crystal	space group	system	functional	remark	migration barrier (in all three dimensions) [eV]	solution energy at the highest saddle (against bulk Ga) [eV]	migration barrier as a true interstitial, never resting on a host atom's site [eV]
hafnium nitride (HfN)	Fm3̄m, #225	interstitial gallium diffusion	r2SCAN meta-GGA	not checked against measurements; a lower path may be missing	3.60	12.03	0.46